Computed values

* orthorhombic Ta$_{2}$Ti$_{2}$Si$_{3}$Ge [Pmm2, No. 25], m/n superlattice, m = 2, n = 2: GGA-PBE (remark: doubtful: it includes the strain energy of another functional's geometry) E$_{f}$ -0.35 eV/atom